DFT results

When NaLuF4 in P3 (pair: Lu Na) is calculated with a learned potential, the energy cost of the most favorable two-atom site exchange from a machine learning interatomic potential, in cells relaxed by that potential and not by DFT is 0.61 eV and the lowest alternative site-ordering energy with the crystal as zero, by MLIP on cells optimised with the MLIP and not DFT (smallest cells, or any cell when clearly below zero) is 0.0 meV atom⁻¹.